DFT results

With GGA-PBE, we obtain for ordered Ga<sub>0.2</sub>Al<sub>0.8</sub>P (R3m) a static dielectric constant of 10.9.

Calculations on the aluminum indium gallium arsenide Al<sub>2</sub>InGa<sub>3</sub>As<sub>6</sub> (P31m) with GFN1-xTB (tight binding) yield a highest zone-centre vibration of the computed cell of 353.0 cm⁻¹.

With r²SCAN, we obtain for Ta<sub>3</sub>Nb<sub>3</sub>C<sub>2</sub>N (P3) a density of states within about 0.4 eV of the Fermi level of 0.341 states/eV per atom.

Calculations on Zr<sub>2</sub>TaC<sub>2</sub>N (I4/mmm) with GGA-PBEsol yield a formation energy of -1.07 eV per atom.

Calculations on the (100) facet of titanium iridium oxide TiIrO<sub>4</sub> (Cmmm) (film thickness 6.4 Å) with r²SCAN+D3(BJ)-ATM yield a theoretical band gap of 0.00 eV.

Calculations on Hf<sub>3</sub>C<sub>2</sub>N (I4/mmm) with GGA-PBEsol yield a density of states within about 0.4 eV of the Fermi level of 0.201 states/eV per atom.

Calculations on a free-standing 2D crystal of ordered Sn<sub>0.5</sub>Ge<sub>0.5</sub>Se (Pmc2<sub>1</sub>) (N = 2 layers) with HSE06@PBE (remark: doubtful) yield an electron affinity of 3.82 eV.

Calculations on ordered Cd<sub>0.5</sub>Mg<sub>0.5</sub>Cl<sub>2</sub> (C2/m) with PBE+D3(BJ) yield a mean electron effective mass of 0.45 electron masses.

With MACE-MPA-0 (machine-learned potential), we obtain for the sodium barium palladium hydride NaBaPdH<sub>3</sub> (P6<sub>3</sub>/mmc) a formation energy of -0.45 eV per atom.

Calculations on the (100) surface of In2GaAs3 (I-4m2) (4.2 Å film) with PW91 (remark: doubtful: it includes the strain energy of another functional's geometry) yield a surface energy of 0.38 J/m².

With GGA-PBEsol, we obtain for orthorhombic dicalcium silicide a theoretical gap between filled and empty levels of 0.151 eV.

Calculations on the (001) facet of halite (sodium chloride) (film thickness 11.2 Å) with GGA-PBE yield an ionization potential of 6.72 eV. Experiment gives NaCl (Fm-3m) an ionisation energy of 8.54 eV (photoelectric threshold).

Calculations on the (11-20) surface of Li5Mg (P-6m2) (4.6 Å film) with GGA-PBEsol yield a density of states within about 0.2 eV of the Fermi level of 0.671 states/eV per atom.

With GGA-PBE, we obtain for As<sub>Sn</sub> in Ru-Sn compound RuSn<sub>2</sub> (I4/mcm) (dopant: As, 6.25%) a density of states within about 0.4 eV of the Fermi level of 0.585 states/eV per atom.

Calculations on the (11-20) facet of titanium niobium molybdenum nitride TiNb<sub>2</sub>MoN<sub>4</sub> (P-6m2) (film thickness 5.8 Å) with r²SCAN yield a density of states within about 0.2 eV of the Fermi level of 0.622 states/eV per atom.

Calculations on the (110) surface of HfZrO4 (I41/a) (7.1 Å film) with GGA-PBE yield a theoretical smallest direct gap of 3.679 eV.

Calculations on MnS2 (Pa-3) with GGA-PBE yield a lattice constant a of 5.519 Å, a density of 4.703 g/cm³, a mean distance to the nearest neighbour of 2.282 Å and a shortest distance between two atoms of 2.274 Å. In experiments on MnS2 (hauerite, Pa-3), the density is 3.46 g/cm³ (from specific gravity).

With r²SCAN, we obtain for the (001) facet of rock-salt magnesium sulfide (Fm-3m) (film thickness 7.8 Å) a theoretical smallest direct gap of 3.972 eV.

With GGA-PBE, we obtain for the (10-10) facet of hcp ruthenium (P6<sub>3</sub>/mmc) (film thickness 11.8 Å) a work function of 4.81 eV. Experiment gives the (10-10) surface of Ru (P63/mmc) a work function of 4.6 eV (single crystal, (10-10) face, recommended from several methods).

With r²SCAN, we obtain for the (100) facet of cobalt nickel silicide CoNi<sub>2</sub>Si<sub>6</sub> (Immm) (film thickness 5.6 Å) a work function of 5.01 eV.

With DFT-LDA, we obtain for the (010) facet of Ba-Sn compound Ba<sub>2</sub>Sn (Pnma) (film thickness 11.4 Å) (remark: doubtful: it includes the strain energy of another functional's geometry) a surface energy of 0.67 J/m².

With GGA-PBEsol, we obtain for Nb (I4/mmm) (under +1.5% of biaxial strain in the (001) plane) a lattice constant a of 3.319 Å and a lattice constant c of 3.214 Å.

Calculations on the (001) facet of Ca-Ag compound CaAg (Cmcm) (film thickness 18.3 Å) with DFT-LDA (remark: doubtful: it includes the strain energy of another functional's geometry) yield a surface energy of 0.86 J/m².

With GGA-PBEsol, we obtain for the chromium molybdenum nitride CrMoN<sub>2</sub> (P6<sub>3</sub>/mmc) a density of states within about 0.4 eV of the Fermi level of 0.606 states/eV per atom.

Calculations on O<sub>N</sub> in Li3N-type sodium nitride (1/8 substitution) with GGA-PBEsol yield a substitution energy of -4.15 eV.

Calculations on the (001) facet of ordered Ge<sub>0.5</sub>Si<sub>0.5</sub>O<sub>2</sub> (P2/c) (film thickness 7.0 Å) with HSE06@PBE yield an electron affinity of 3.73 eV.

With PET-OMat-S (machine-learned potential), we obtain for ordered PbTe<sub>0.5</sub>S<sub>0.5</sub> (P4/mmm) a volume of 31.5 Å³ per atom.

Calculations on the (001) surface of cotunnite HfO2 (Pnma) (13.0 Å film) with GGA-PBE yield a theoretical smallest direct gap of 3.800 eV. Measurements on bulk HfO2 (phase not stated) find a smallest direct gap of 5.9 eV.

With TPSS, we obtain for ordered Hf<sub>0.375</sub>Ti<sub>0.625</sub>Si (Pm) a density of states within about 0.4 eV of the Fermi level of 0.355 states/eV per atom.

With GGA-PBEsol, we obtain for ordered SnS<sub>1.5</sub>Se<sub>0.5</sub> (Ima2) a theoretical widest gap near the Fermi level of 0.682 eV and a theoretical gap between filled and empty levels of 0.682 eV.

With r²SCAN, we obtain for the (010) facet of Cu-Ni-Sn compound Cu<sub>2</sub>NiSn (P2<sub>1</sub>/m) (film thickness 4.3 Å) a work function of 4.60 eV.

Calculations on TaNb3 (Fm-3m) with GGA-PBE yield a density of states within about 0.2 eV of the Fermi level of 1.458 states/eV per atom and a mean Fermi velocity of 5.363 10⁵ m/s.